Relaxed structures from a DFT study of S on O's site next to Zr on Hf's site in HfO2 (P21/c); on the O site with 3 Hf at a mean 2.08 Å

They can include metastable forms, forms that only their symmetry keeps from distorting, and reference structures, such as a clean host or a free molecule. Many lattices were held, and may come from another functional. Learned potentials proposed many of the starting structures, and made any amorphous part.

A supercell with the defect (47 Hf, 95 O, 1 S and 1 Zr atoms, charge -1, net moment 1 μB), relaxed in HSE06:
144
Lattice="-4.2489 10.3633 -5.2169 4.2489 10.3633 5.2169 11.0918 -5.1816 -5.2374" pbc="T T T"
Hf 7.734 5.399 -8.92
O 6.169 6.518 -7.926
O 6.672 3.839 -7.726
O 6.649 9.021 -7.727
O 8.485 0.865 -7.041
O 3.382 6.023 -7.017
O 8.47 6.038 -7.025
O 8.475 11.215 -7.028
Hf 5.077 10.146 -6.766
Hf 5.118 4.966 -6.744
Hf 7.304 2.36 -6.309
Hf 2.208 7.55 -6.31
Hf 7.306 7.56 -6.301
O 9.063 -1.758 -6.059
O 3.953 3.434 -6.084
O -1.197 8.659 -6.089
O 9.032 3.444 -6.05
O 3.931 8.623 -6.039
O 9.03 8.629 -6.043
O 10.848 1.251 -5.355
O 10.842 6.436 -5.358
O 0.623 6.464 -5.355
O 10.854 11.618 -5.354
O 10.848 -3.942 -5.283
O 5.77 1.258 -5.341
O 5.738 6.436 -5.325
O 0.614 11.632 -5.332
O 5.743 11.603 -5.344
O 6.224 3.93 -5.116
O 1.103 9.126 -5.114
O 6.227 9.106 -5.117
O 8.047 1.703 -4.418
O 2.923 6.938 -4.409
O 8.033 6.924 -4.399
O -2.186 12.105 -4.398
O 2.927 12.089 -4.42
O 8.037 12.101 -4.398
Hf 9.761 2.787 -4.164
Hf -0.458 7.996 -4.16
Hf 9.758 -2.381 -4.139
Hf 4.618 2.822 -4.15
Hf 4.661 7.993 -4.142
Hf 9.763 7.997 -4.139
Hf 9.784 13.146 -4.149
Hf -0.464 13.178 -4.14
Hf 4.662 13.15 -4.143
Hf 6.827 0.194 -3.698
Hf 11.986 0.216 -3.706
Hf 1.762 5.41 -3.7
Hf 6.864 5.388 -3.693
Hf 11.989 5.395 -3.719
Hf 1.755 10.583 -3.693
Hf 6.881 10.571 -3.696
Hf 11.986 10.58 -3.709
Hf 6.931 15.7 -3.701
O 8.598 4.311 -3.455
O 8.585 -0.865 -3.435
O 3.529 4.409 -3.448
O -1.624 9.51 -3.435
O 3.483 9.503 -3.431
O 8.628 9.547 -3.45
O 3.49 14.672 -3.432
O 8.643 14.679 -3.434
O 10.414 6.51 -2.757
O 10.42 1.321 -2.74
O 5.348 1.415 -2.682
O 0.189 6.535 -2.738
O 5.318 6.545 -2.715
O 0.184 11.705 -2.729
O 5.313 11.688 -2.742
O 10.423 11.688 -2.728
O 5.354 16.816 -2.742
O 5.798 -1.38 -2.488
O 10.894 3.817 -2.526
O 0.702 3.89 -2.498
O 5.784 3.875 -2.498
O 0.667 9.034 -2.507
O 5.805 9.03 -2.518
O 10.923 9.026 -2.528
O 0.674 14.213 -2.505
O 5.797 14.195 -2.512
O 7.6 0.843 -1.807
O 2.44 0.877 -1.791
O 7.575 5.952 -1.79
O 12.675 5.977 -1.798
O 2.494 6.056 -1.803
O 2.481 11.225 -1.81
O 7.588 11.178 -1.758
O 2.509 16.425 -1.828
Hf 9.336 4.93 -1.573
Hf 4.211 -0.161 -1.515
Hf -0.89 4.965 -1.535
Hf 4.223 4.983 -1.531
Hf -0.895 10.146 -1.529
Hf 4.216 10.138 -1.543
Hf 9.313 10.106 -1.491
Hf -0.889 15.324 -1.527
Hf 4.218 15.321 -1.536
Hf 1.298 2.395 -1.062
Hf 6.447 2.39 -1.094
Hf 11.555 2.365 -1.09
Hf 1.316 7.561 -1.091
Hf 6.472 7.56 -1.105
Hf 11.589 7.552 -1.135
Hf 1.325 12.738 -1.079
Hf 6.452 12.751 -1.081
Hf 1.322 17.928 -1.103
O 8.325 8.384 -1.039
O 8.195 3.418 -0.833
O 13.27 3.429 -0.813
O 3.047 3.466 -0.818
O 3.011 8.642 -0.821
O 3.018 13.848 -0.813
O 10.057 6.352 -0.162
O 4.76 11.669 -0.18
O 4.894 6.435 -0.109
O 0.237 3.93 0.123
O 5.36 3.925 0.107
O 10.482 3.889 0.103
O 10.563 9.044 0.068
O 0.235 9.106 0.106
O 5.288 9.111 0.056
O 0.236 14.295 0.108
O 5.333 14.34 0.08
O 0.247 19.462 0.119
O 2.058 6.905 0.805
O 7.222 6.902 0.79
O 12.291 6.902 0.802
O 2.044 12.103 0.812
O 7.055 12.35 0.834
O 2.069 17.283 0.785
Hf 9.054 7.781 0.987
Hf 3.785 7.991 1.064
Hf 3.797 13.188 1.082
S 7.969 9.869 1.246
Hf 6.015 5.4 1.516
Zr 5.748 10.747 1.528
O 2.615 4.319 1.803
O 2.622 9.51 1.788
O 2.623 14.705 1.8
O 4.443 6.508 2.487
O 4.195 11.79 2.641
O 4.881 9.009 2.723
Hf 3.348 10.142 3.711
